First-principles data

Ta4W3 (space group Cm); r²SCAN; unscreened plasma energy of free electrons: 6.22 eV; least unscreened plasma energy over polarisations: 5.25 eV; lowest plasmon: 23.73 eV; sunlight absorbed by an opaque piece: 36 %; daylight through a 10 nm film: 22 %; width of hyperbolic range: 0.00 eV
monoclinic Cs3NpO4(OH)2·3H2O (space group C2/c); r²SCAN shifted to the HSE06 gap + spin-orbit coupling; onset of direct absorption at 1 per μm: 3.86 eV; calculated onset above band gap: 0.40 eV; onset of direct absorption at 10 per μm: 4.79 eV; direct absorption at 589 nm: 0.00 per μm; efficiency of an ideal solar cell 0.5 μm thick by direct absorption: 0.2 %
K4BiPu3Se8 (space group R-3m); r²SCAN+rVV10; energy above hull: 0.0 meV/atom; cohesive energy: 4.05 eV/atom; density: 5.98 g/cm³; formation energy with spin-orbit coupling: -1.580 eV/atom
cubic Mn3Ge (space group Pm-3n); r²SCAN; states at the Fermi level: 0.57 per eV per atom
Cu3Ag (space group P4/nmm); r²SCAN; elastic constant (C11): 178 GPa; elastic constant (C12): 104 GPa; elastic constant (C13): 138 GPa; elastic constant (C33): 142 GPa; elastic constant (C44): 73.0 GPa; elastic constant (C66): 55.5 GPa
tetragonal Ir9CrV2 (space group P4/mmm); r²SCAN; net moment: 0.15 μB/atom
hexagonal GdHCl2 (space group P6_3/mmc); r²SCAN+rVV10 shifted to the HSE06 gap; refractive index at long wavelengths: 1.92; electronic permittivity: 3.68; refractive index at 589 nm: 1.95; birefringence at long wavelengths: 0.110; birefringence at 589 nm: 0.121; Abbe number: 39
orthorhombic AgBaAs2 (space group Cmcm); r²SCAN+rVV10; resistivity times mean free path along worst axis: 191 ×10⁻¹⁶ Ω m²
Ir2ZnGa2 (space group P4/mbm), 193Ir Mössbauer spectrum; r²SCAN; isomer shift against Ir metal (Ir): -0.48 mm/s
Na2Pb2(CO3)3 (space group Amm2); r²SCAN shifted to the HSE06 gap + spin-orbit coupling; onset of direct absorption at 1 per μm: 4.78 eV; calculated onset above band gap: 0.30 eV; onset of direct absorption at 10 per μm: 5.03 eV; direct absorption at 589 nm: 0.00 per μm; efficiency of an ideal solar cell 0.5 μm thick by direct absorption: 0.0 %
orthorhombic ZnCaSrAs2 (space group Cmc2_1); r²SCAN+rVV10 shifted to the HSE06 gap; calculated onset above band gap: 0.20 eV; onset of direct absorption at 10 per μm: 2.55 eV; direct absorption at 589 nm: 3.6 per μm; efficiency of an ideal solar cell 0.5 μm thick by direct absorption: 26.0 %
orthorhombic Ga6Zr5Sc5 (space group Amm2); r²SCAN; energy of formation: -0.58 eV/atom
monoclinic OsLiCsH6 (space group Cm); r²SCAN; electron density of states mass: 5.1 m_e; effective density of conduction states at 300 K: 2.9e+20 per cm³; distance to the next conduction band: 1.53 eV; hole mass: 3.1 m_e; hole density of states mass: 11 m_e; effective density of valence states at 300 K: 8.8e+20 per cm³
monoclinic PtNiTe4 (space group P2/m); r²SCAN+rVV10; plasma frequency: 4.02 eV; rms Fermi velocity: 5.47 ×10⁵ m/s; resistivity times mean free path: 18.3 ×10⁻¹⁶ Ω m²; lowest plasma frequency: 3.82 eV; highest plasma frequency: 4.15 eV; resistivity times mean free path along best axis: 16.5 ×10⁻¹⁶ Ω m²
orthorhombic V5Si (space group Cmmm); r²SCAN; shear modulus: 71.4 GPa; Young's modulus: 190 GPa; Poisson ratio: 0.33; density: 6.00 g/cm³; hydrostatic bulk modulus: 183 GPa; universal anisotropy index: 0.38
tetragonal Sn2PdSc (space group I4/mmm); r²SCAN; unscreened plasma energy of free electrons: 5.00 eV; least unscreened plasma energy over polarisations: 4.18 eV; lowest plasmon: 13.77 eV; plasmonic quality −ε1/ε2 at 633 nm: 0.54; sunlight absorbed by an opaque piece: 32 %; daylight through a 10 nm film: 21 %
orthorhombic Pd2RhZr3 (space group Cmmm); r²SCAN; permittivity at 633 nm (ε1): -7.1; permittivity at 633 nm (ε2): 11
GdSb5O12 (space group R-3m); r²SCAN; volume: 13.7 Å³/atom
Zr2IrPdCu2Al2 (space group P-4m2); r²SCAN; colour CIELAB (L*): 73; colour CIELAB (a*): -7; colour CIELAB (b*): 1; colour CIELAB (C*): 7
CuAgZnAl (space group P4mm); r²SCAN; reflectance (450 nm): 68 %; reflectance (550 nm): 66 %; reflectance (633 nm): 64 %; reflectance (650 nm): 64 %
tetragonal AlTi5Te2 (space group I4/mcm); r²SCAN; mean Bader charge (Ti): 0.89 e; mean Bader charge (Al): -1.21 e; mean Bader charge (Te): -1.62 e
orthorhombic Al2BaTe4 (space group Cccm); r²SCAN+rVV10; shear modulus: 16.0 GPa; Young's modulus: 39.8 GPa; Poisson ratio: 0.25; density: 4.72 g/cm³; hydrostatic bulk modulus: 25.6 GPa; universal anisotropy index: 0.31
monoclinic OsBiSr2O6 (space group C2/m); r²SCAN; energy above hull: 29 meV/atom; cohesive energy: 5.14 eV/atom; density: 7.70 g/cm³; formation energy with spin-orbit coupling: -1.986 eV/atom
tetragonal CoFe3 (space group P4/nmm); r²SCAN; interband ε2 (3 eV): 16; interband ε2 (5 eV): 5.3
tetragonal Sn6Co4Mg (space group I-42m); r²SCAN; interband ε2 (0.5 eV): 24; interband ε2 (0.75 eV): 13; interband ε2 (1 eV): 15; interband ε2 (1.25 eV): 16; interband ε2 (1.5 eV): 16; interband ε2 (2 eV): 19
orthorhombic NiSc3Si2 (space group Pnma); r²SCAN; mean Bader basin volume (Sc): 11.9 Å³; mean Bader basin volume (Ni): 18.4 Å³; mean Bader basin volume (Si): 27.1 Å³
monoclinic CaC2 (space group C2/m); HSE06; calculated band gap: 2.68 eV
tetragonal CuRb2Br2Cl4 (space group I4/mmm); r²SCAN+rVV10; distance to the next valence band of its spin: 0.57 eV
orthorhombic AlNa3Br6 (space group Cmc2_1); r²SCAN+rVV10; calculated band gap: 3.76 eV
monoclinic NbAlSr4O8 (space group P2_1/c); r²SCAN; mean Bader basin volume (Sr): 16.8 Å³; mean Bader basin volume (Al): 3.6 Å³; mean Bader basin volume (Nb): 8.8 Å³; mean Bader basin volume (O): 15.6 Å³
tetragonal Al2GaTa (space group I4/mmm); r²SCAN; interband ε2 (0.5 eV): 5.4; interband ε2 (0.75 eV): 9.5; interband ε2 (1 eV): 12; interband ε2 (1.25 eV): 12; interband ε2 (1.5 eV): 11; interband ε2 (2 eV): 27
Mn5Si3-type Mo5Si3; r²SCAN; states at the Fermi level per eV per atom of its element (Mo 4d): 1.22; states at the Fermi level per eV per atom of its element (Si 3p): 0.067